Computed values

When Ni5Cu intermetallic (space group P4/mmm) is calculated with MACE-MPA-0 (machine-learned potential) (remark: without LO-TO splitting), the top zone-centre optical mode is 268 1/cm.
We ran HSE12s on GaP2 (gallium phosphide) (space group Pa-3) and found that its volume is 17.7 Å³ per atom.
We ran r²SCAN on Sn3SSe2 (space group C2/m) and found that its volume is 26.3 Å³ per atom.
When K2LiTlCl6 (potassium lithium thallium chloride) (space group Fm-3m) is calculated with HSEsol+SOC, the calculated Eg (direct) is 2.817 eV.